{"formula": "La2Ir4CuSi3", "sg": "P-4m2", "case": "neutral O interstitial, 30-atom cell, from the pure elements", "xc": "HSE06 hybrid DFT", "remark": "doubtful: it includes the strain energy of another functional's geometry", "defect formation energy [eV]": -2.0}
{"formula": "In2PBi(110) surface", "sg": "I-42d", "case": "4.5 Å thick layer", "xc": "r2SCAN meta-GGA", "surface energy [J m-2]": 0.4}
{"formula": "ordered Sn0.125Ge0.875", "sg": "Pm", "case": "neutral Sn vacancy (V_Sn) (site 1 of 2), 32-atom cell, Ge-rich growth conditions", "xc": "DFT-LDA", "remark": "doubtful: it includes the strain energy of another functional's geometry", "defect formation energy [eV]": 3.0}
{"formula": "BaSi", "sg": "Pnma", "case": "(010) surface, 10.2 Å film", "xc": "vdW-DF-cx", "WF [eV]": 2.7}
{"formula": "K6H4ClF", "sg": "C2/m", "xc": "DFT (PBEsol)", "polycrystalline shear modulus in the Voigt-Reuss-Hill approximation [GPa]": 10.97, "polycrystalline Young's modulus (Hill) [GPa]": 26.92, "ω_max(Γ) of the simulation cell [cm⁻¹]": 749.0, "mixing enthalpy with respect to P-3m1 K3H2F and P-3m1 K3H2Cl [meV/atom]": 13.12, "Poisson's ratio (Voigt–Reuss–Hill average)": 0.227, "longitudinal wave velocity of the polycrystalline aggregate [km s⁻¹]": 4.193}
{"formula": "YNi4Zn8", "sg": "C2/m", "case": "substitutional Pt impurity at the Ni site (Pt_Ni), 1/8 substitution", "xc": "r2SCAN meta-GGA", "density of states within about 0.4 eV of the Fermi energy [states/eV per atom]": 0.479}
{"formula": "hexagonal InGaO3", "sg": "P63/mmc", "case": "Be substituting for In, 1 in 6", "xc": "DD-PBE0", "computed max. energy gap near E_F [eV]": 2.617, "computed energy separation between the highest filled and lowest empty states [eV]": 0.904, "total spin magnetic moment of the cell [Bohr magnetons]": 1, "maximum local spin moment [Bohr magnetons]": 0.352, "measured": "undoped InGaO3 (β-Ga2O3 type, C2/m): band gap = 3.3 eV (approximate)"}
{"formula": "Zr2RuGa3", "sg": "P6_3/mmc", "xc": "DFT (PBEsol)", "mean atomic volume [Å³ per atom]": 16}
{"formula": "CuHgSI(010) surface", "sg": "Pna2_1", "case": "4.2 Å thick layer", "xc": "HISS", "remark": "doubtful: it includes the strain energy of another functional's geometry", "surface energy [J m-2]": 0.2}
{"formula": "tetragonal lead(II) titanate", "sg": "P4mm", "case": "substitutional Sb impurity at the Ti site (Sb_Ti), 1/8 substitution", "xc": "DFT-LDA", "remark": "doubtful", "total spin magnetic moment of the cell [Bohr magnetons]": 0.001, "maximum local spin moment [Bohr magnetons]": 0.001}
{"formula": "SrY4Se5", "sg": "R-3m", "xc": "r²SCAN+SOC", "density of states within about 0.4 eV of the Fermi energy [states/eV per atom]": 0.397}
{"formula": "Ba2ZnPAs", "sg": "P21/m", "xc": "DFT (PBEsol)", "average P nearest-neighbor distance [Å]": 2.269}
{"formula": "FeIrPt6", "sg": "C2/m", "case": "substitutional Mn impurity at the Fe site (Mn_Fe), 1/4 substitution", "xc": "HISS", "density of states within about 0.4 eV of the Fermi energy [states/eV per atom]": 0.425, "electron spin polarization in an energy window around E_F [%]": -2.60, "total spin magnetic moment of the cell [Bohr magnetons]": 22.76, "maximum local spin moment [Bohr magnetons]": 4.357}
{"formula": "Ta4W5", "sg": "I4/mmm", "xc": "HSE06 hybrid DFT", "mean atomic volume [Å³ per atom]": 17}
{"formula": "CuAlSSe", "sg": "I212121", "xc": "r2SCAN meta-GGA", "unit-cell parameter a [Å]": 5.434, "b-axis lattice constant [Å]": 5.445, "lattice parameter c [Å]": 10.77}
{"formula": "NbRu5Al4(110) surface", "sg": "P4/mmm", "case": "8.6 Å thick layer", "xc": "r²SCAN+D3(BJ)-ATM", "computed E_gap [eV]": 0.0}
{"formula": "TiV5Mo2", "sg": "I4/mmm", "xc": "r2SCAN meta-GGA", "mean atomic volume [Å³ per atom]": 14}
{"formula": "ZrTiTa2N4", "sg": "Pmm2", "case": "substitutional Pb impurity at the Ti site (Pb_Ti), 1/4 substitution", "xc": "DFT-LDA", "remark": "doubtful: it includes the strain energy of another functional's geometry", "energy of substitution [eV]": 7.4}
{"formula": "Sc3AlO6", "sg": "R-3", "case": "substitutional Br impurity at the O site (Br_O) (site 2 of 2), 1/24 substitution", "xc": "DFT-LDA", "computed max. energy gap near E_F [eV]": 3.667, "computed energy separation between the highest filled and lowest empty states [eV]": 0.155}
{"formula": "Heusler NbNi2Sn", "case": "neutral Ni vacancy (V_Ni), 32-atom supercell, elemental reference states", "xc": "SevenNet-l3i5 (machine-learned potential)", "defect formation energy [eV]": 0.1}
{"formula": "Ti3MoCo2Si3(010) surface", "sg": "Amm2", "case": "21.5 Å thick layer", "xc": "optPBE-vdW", "remark": "doubtful: it includes the strain energy of another functional's geometry", "surface energy [J m-2]": 2.6}
{"formula": "BaSr2Te2S", "sg": "C2/c", "xc": "r2SCAN meta-GGA", "aggregate shear-wave velocity V_S [km s⁻¹]": 2.245, "θ_D from the mean sound velocity [K]": 223.7}
{"formula": "Cs2CdAsH", "sg": "P2_1/m", "xc": "HSE06 hybrid DFT", "unit-cell parameter a [Å]": 7.824, "b-axis lattice constant [Å]": 4.529, "lattice parameter c [Å]": 10.60, "volumetric mass density [g/cm3]": 4.272, "average nearest-neighbor distance ⟨d_NN⟩ [Å]": 2.578, "β (conventional cell) [°]": 110.0}
{"formula": "NbMnCoGa", "case": "(110) slab, roughly 10 Å in thickness, outermost Co sites occupied by Ni", "xc": "DFT (PBEsol)", "WF [eV]": 4.6}
{"formula": "YScRuAg", "sg": "P4mm", "case": "(110) surface, 9.3 Å film", "xc": "r²SCAN+rVV10", "remark": "doubtful", "density of states within about 0.2 eV of the Fermi energy [states/eV per atom]": 0.689}
{"formula": "Ba3FeTa2O9", "sg": "P-3m1", "case": "neutral Fe-on-Ta antisite (Fe_Ta), supercell of 30 atoms", "xc": "optB88-vdW", "density of states within about 0.4 eV of the Fermi energy [states/eV per atom]": 0.215, "electron spin polarization in an energy window around E_F [%]": -57.15, "total spin magnetic moment of the cell [Bohr magnetons]": 12.48, "maximum local spin moment [Bohr magnetons]": 3.926}
{"formula": "BaCdBiF", "case": "(100) film, about 9 Å thick (on the ordered crystal's own axes), with As for the outermost Bi", "xc": "HISS", "computed E_g (direct) [eV]": 1.170}
{"formula": "La5Ge2Te", "sg": "Fmmm", "xc": "DFT (PBEsol)", "unit-cell parameter a [Å]": 11.55, "b-axis lattice constant [Å]": 11.55, "lattice parameter c [Å]": 13.83}
{"formula": "Zr4NbGa3", "sg": "I4/mcm", "xc": "HSE06 hybrid DFT", "density of states within about 0.4 eV of the Fermi energy [states/eV per atom]": 0.758}
{"formula": "beta-tellurium(I) iodide", "case": "substitutional Bi impurity at the Te site (Bi_Te) (5-fold site), 1/12 substitution", "xc": "r²SCAN+D3(BJ)", "total spin magnetic moment of the cell [Bohr magnetons]": 1, "maximum local spin moment [Bohr magnetons]": 0.318}
{"formula": "La2Ag3Cu2", "sg": "C2/m", "case": "substitutional Au impurity at the Ag site (Au_Ag) (11-fold site), 1/12 substitution", "xc": "DFT (PBEsol)", "energy of substitution [eV]": -0.8}
{"formula": "perovskite calcium metastannate", "case": "substitutional Bi impurity at the Ca site (Bi_Ca), 1/8 substitution", "xc": "DFT-LDA", "remark": "doubtful: it includes the strain energy of another functional's geometry", "energy of substitution [eV]": 6.2}